[ωB97M-V//ωB97X-D3(BJ)] gaseous Ni(OMe), name: methoxonickel (remark: not checked against measurements; a ground state's spin is unsure; an electronic state is unsure): adiabatic electron affinity = 1.14 eV
[ωB97M-V//ωB97X-D3(BJ)] gaseous ZrH2Cl, name: chlorodihydridozirconium (remark: not checked against measurements; a structure keeps a stray imaginary mode; a ground state's spin is unsure): adiabatic electron affinity = 1.06 eV
[ωB97M-V//ωB97X-D3(BJ)] gaseous TaF4(SMe2), name: (dimethyl sulfide)tetrafluorotantalum (remark: not checked against measurements): adiabatic electron affinity (the anion is in loosely held pieces) = 1.48 eV
[ωB97M-V//ωB97X-D3(BJ)] gaseous ZrCpCl, name: chloro(cyclopentadienyl)zirconium (remark: not checked against measurements; a ground state's spin is unsure): adiabatic electron affinity = 0.68 eV, anion vertical detachment energy = 0.71 eV
[ωB97M-V//ωB97X-D3(BJ)] gaseous RuCp(allyl)(CO), name: (allyl)(carbonyl)(cyclopentadienyl)ruthenium (remark: not checked against measurements; the ion is at best metastable): adiabatic electron affinity (the anion is rearranged) = -0.11 eV, anion vertical detachment energy (the anion is rearranged) = 1.89 eV
[ωB97M-V//ωB97X-D3(BJ)] gaseous Co(MeCp)(CO), name: carbonyl(methylcyclopentadienyl)cobalt (remark: not checked against measurements; spin-contaminated): adiabatic electron affinity = 0.80 eV, anion vertical detachment energy = 1.32 eV
[ωB97M-V//ωB97X-D3(BJ)] gaseous GeCl2(OSiMe3), name: dichloro(trimethylsiloxo)germanium (remark: not checked against measurements): adiabatic electron affinity = 3.66 eV
[ωB97M-V//ωB97X-D3(BJ)] gaseous Co(PF3)2, name: bis(trifluorophosphine)cobalt (remark: not checked against measurements; a ground state's spin is unsure; spin-contaminated): adiabatic electron affinity = 1.11 eV, anion vertical detachment energy = 1.85 eV